DFT results

According to v2-sregTM, BaGa2Si2 (Cmcm, no. 63) has an electronic density of states near the Fermi level (within about 0.2 eV) of 0.154 states/eV per atom.